With ωB97X-D3(BJ), we obtain for the encounter complex of TaCl5 and (CH3)2NNH2 in the gas-phase protolysis yielding Ta(CH3N(CH3)NH)Cl4 and HCl (multiplicity: singlet) a length of the Ta–Cl bond that is cleaved in the reaction of 2.33 Å, a MBO(Ta–Cl) for the bond broken during the reaction of 1.11, a length of the H–N bond that is cleaved in the reaction of 1.02 Å, a MBO(H–N) for the bond broken during the reaction of 0.95, a d(Ta–N) for the bond formed by the reaction of 2.35 Å and a Mayer bond order for the tantalum–nitrogen bond established in the course of the reaction of 0.43. With r²SCAN, we obtain for an O atom (bonded to 3 Ga at 1.81 to 1.93 Å) (the higher in coupling of 2 such) in amorphous indium gallium oxide with an atomic In:Ga ratio of 1:5 (pristine structure from quench run 2) (remark: such values missed their lab check; a learned potential made the glass) a ¹⁷O QCC (C_Q) of 5.20 MHz and an asymmetry parameter η of the electric field gradient tensor of 0.32.